Simulation summary

[rev-vdW-DF2] H absorbed interstitially just beneath the CoSi2(110) surface with Co/Si termination, most favorable subsurface site in the top 2.15 Å for the most weakly adsorbed atom at a coverage of 9.9 H atoms per nm² (8 per supercell), the rest left on the surface: maximal host-lattice displacement u_max produced jointly by all H atoms in the cell = 0.70 angstrom, substrate distortion energy E_dist per cell from all hydrogen atoms combined = 0.91 eV
[rev-vdW-DF2] subsurface interstitial N under the Si-terminated IrSi(011) surface, axes b < a < c, the most weakly bound atom of an adsorbed layer of 5.1 N atoms/nm² (4 per cell), with the others left on the surface, most stable site up to 2.15 Å deep (remark: the layer reconstructs the surface, and other reconstructions may be lower; a whole plane shifted sideways, so it may depend on the slab's size; metastable, as a structure with another adatom moved lies lower): maximal host-lattice displacement u_max produced jointly by all N atoms in the cell = 1.21 angstrom, substrate distortion energy E_dist per cell from all nitrogen atoms combined = 5.66 eV